We ran DD-PBE0 on r2SCAN geometries on an interstitial In atom in low-density a-SiO$_{2}$ (charge +1, mean over cells) (remark: not checked against measurements; the glass is a bond-switching model) and found that its activation barrier for moving 10 Å from the ground-state site is 0.32 eV.
We ran PBEsol on HSE06 geometries on C on N's site next to P on Si's site in beta-Si3N4 [P63/m] (charge +1, spin 1/2, on the N site with 3 Si at a mean 1.73 Å, about Cs symmetry, nucleus: Si with 4 N at 1.73 to 1.75 Å, 3.4 Å from the atom with the most spin, mean of 2 alike) and found that its Voronoi spin population of the atom is 0.001 electrons.
We ran transition-state theory on ωB97M-V//r2SCAN+rVV10 on the etch step (*O)2Si(OH)2 + H2O(g) → (*O)Si(OH)3 + *OH (H2O breaking the Si-O back bond) on α-quartz SiO2(0001) with 9.7 geminal silanols per nm² (1.44 nm² cell) (remark: r2SCAN+rVV10 missed its lab check on barriers) and found that its common logarithm of the reaction frequency per free site in s⁻¹ at 25 °C, gas supplied at 1 Torr is -22.8, its common logarithm of the reaction frequency per free site in s⁻¹ at 250 °C, gas supplied at 1 Torr is -12.2, its common logarithm of the reaction frequency per free site in s⁻¹ at 600 °C, gas supplied at 1 Torr is -6.4, its log10 of the rate constant (s⁻¹) from the adsorbed state at 25 °C is -18.9, its log10 of the rate constant (s⁻¹) from the adsorbed state at 250 °C is -5.6 and its log10 of the rate constant (s⁻¹) from the adsorbed state at 600 °C is 1.5.
We ran transition-state theory on optB88-vdW//r2SCAN+rVV10 on tetrakis(dimethylamido)hafnium adsorbed on a full inhibitor layer of trimethylamine (bound by NMe3 → C3H8N* + ½ H2; 3.4 per nm²), less one molecule per cell, on bare tungsten(110) (1.48 nm² cell) (remark: not checked against measurements; with estimated vibrations) and found that its Arrhenius activation energy E$_{a}$,des for desorption of the intact molecule, T = 250 °C is 0.89 eV, its log10 k$_{des}$ (k$_{des}$ in s⁻¹) for desorption of the intact molecule at 150 °C is 8.4, its log10 k$_{des}$ (k$_{des}$ in s⁻¹) for desorption of the intact molecule at 250 °C is 10.5 and its log10 k$_{des}$ (k$_{des}$ in s⁻¹) for desorption of the intact molecule at 350 °C is 11.9.